Simulation summary

3R-Ta2CS2 (space group R-3m) was studied in r2SCAN+rVV10, where its crystal density equals 9.19 g cm⁻³, its ΔE vs. competing phases equals 45 meV atom⁻¹, its cohesive energy of the solid equals 7.15 eV/atom and its total density of states (TDOS) at E_F equals 0.13 per eV per atom. Within DFT (r2SCAN), LiPaO3 (space group R3c) is found to have a crystal density of 7.19 g cm⁻³ and a ΔE vs. competing phases of 11 meV atom⁻¹. monoclinic Cs₄Al₆O₁₁ (space group C2/m, #12) was studied in DFT (r2SCAN), where its crystal density equals 4.08 g cm⁻³, its ΔE vs. competing phases equals 151 meV atom⁻¹ and its cohesive energy of the solid equals 5.39 eV/atom. Within DFT (r2SCAN), hexagonal HfBe₂ (space group P6₃/mmc, #194) is found to have a crystal density of 8.56 g cm⁻³, a ΔE vs. competing phases of 100 meV atom⁻¹, a cohesive energy of the solid of 4.75 eV/atom and a total density of states (TDOS) at E_F of 0.47 per eV per atom. When HfBe2 (P6/mmm) is measured, the density is 8.322 g/cm³ (X-ray density).